First-principles data

S2 Sb1 (#166); r2SCAN; net spin moment 0.0 μ_B/atom